[r2SCAN+SOC] sulphotsumoite (Bi3Te2S) (remark: The undoped crystal's own electrons and holes change the coefficient by 10 μV/K or more up to 10¹⁹ per cm³ at 300 K, up to 10²⁰ at 600 K and up to 10²⁰ at 900 K, and the second set's often at heavier doping and lower temperature too. Those values hang on the gap, and on giving electrons and holes the same relaxation time. r2SCAN usually makes a gap too narrow. HSE06 gives these bands a gap of 0.04 eV): undoped Seebeck coefficient (a, 900 K) = 8 μV/K, undoped Seebeck coefficient (c, 300 K) = -29 μV/K, undoped Seebeck coefficient (c, 600 K) = -149 μV/K, undoped Seebeck coefficient (c, 900 K) = -165 μV/K
[r2SCAN+SOC] Fe5Rh2Pt (I4/mmm): orbital moments (spins along c, Rh) = 0.064 μB, orbital moments (spins along c, Pt) = 0.128 μB, orbital moments (spins along a, Rh) = 0.063 μB, orbital moments (spins along a, Pt) = 0.134 μB
[r2SCAN meta-GGA] Cr2CoIr5 (Amm2): field gradient's asymmetry (Co) = 0.27
[r2SCAN meta-GGA] SrLa2Ru (R3m): quadrupole coupling size (Ru) = 40.4 MHz, highest NQR line (Ru) = 12.1 MHz
[r2SCAN+SOC] Zr2MnB2 (P4/mbm): orbital moments (spins along c, Zr) = -0.011 μB, orbital moments (spins along c, Mn) = -0.008 μB, orbital moments (spins along [1 −1 0], Zr) = -0.011 μB, orbital moments (spins along [1 −1 0], Mn) = 0.002 μB
[r2SCAN meta-GGA] La2Mg4PtAu (Amm2): field gradient Vzz (Pt) = 33.5 ×10²¹ V/m², field gradient's asymmetry (Pt) = 0.41, field gradient Vzz (Au) = 29.7 ×10²¹ V/m², field gradient's asymmetry (Au) = 0.39, quadrupole coupling size (Au) = 393 MHz, highest NQR line (Au) = 202 MHz
[r2SCAN+SOC] Bi3O2Se3 (I4/mmm), CB electrons (remark: The undoped crystal's own electrons and holes change the coefficient by 10 μV/K or more up to 10¹⁸ per cm³ at 300 K, up to 10¹⁹ at 600 K and up to 10²⁰ at 900 K, and the second set's often at heavier doping and lower temperature too. Those values hang on the gap, and on giving electrons and holes the same relaxation time. r2SCAN usually makes a gap too narrow): highest power factor over relaxation time (with a coefficient of at least 100 microvolt per K, 600 K) = 15 ×10¹⁰ W/(m K² s), highest power factor over relaxation time (with a coefficient of at least 100 microvolt per K, 900 K) = 21 ×10¹⁰ W/(m K² s)
[r2SCAN+SOC] TiMnAs (Pnma): magnetic anisotropy constant = 0.080 MJ/m³, magnetic anisotropy energy = 0.022 meV per magnetic atom, magnetic anisotropy field = 0.37 T, magnetic hardness parameter = 0.58, bound on the energy product = 60 kJ/m³
[r2SCAN+SOC] Mg2CoGa (P63/mmc): orbital moments (spins along [0.12 0.25 1], Co) = 0.095 μB, orbital moments (spins along [0.50 1 −0.04], Co) = 0.073 μB
[r2SCAN+rVV10] I41md NbP(001)/Fm-3m CsH(100): shortest distance across = 3.43 Å, interface dipole = 1.47 eV
[PBE0] rhombohedral perovskite LaAlO3, N(O)–Ca(La) complex (remark: the host may rearrange around Ca_La–N_O(+1)): transition level above valence band (+2/+1) = 1.82 eV, transition level above valence band (+1/-1) = 2.11 eV
[HSE06+SOC] HfTe5 (Cmcm): undoped Seebeck coefficient (a, 900 K) = -18 μV/K, undoped Seebeck coefficient (c, 300 K) = -141 μV/K